1. H2S on clean β-Si3N4(0001), molecular adsorbate, areal density 0.67 nm⁻²: r2SCAN+rVV10 (remark: the surface is metastable, as it has a lower form; at best metastable, as a reacted form is lower in r2SCAN+rVV10) shortest interfacial S-Si bond, adsorbate S to substrate Si 2.31 Å, largest Δd(S-H) on adsorption 0.017 Å
2. EtSH adsorbed on dried amorphous SiO2, with strained, exposed Si and 1.4 free OH per nm², molecular adsorbate, areal density 0.69 nm⁻²: r2SCAN+rVV10 (remark: one small patch, and a learned potential made the glass; the surface is metastable, as it has a lower form; at best metastable, as a reacted form is lower in r2SCAN+rVV10) shortest interfacial S-Si bond, adsorbate S to substrate Si 2.35 Å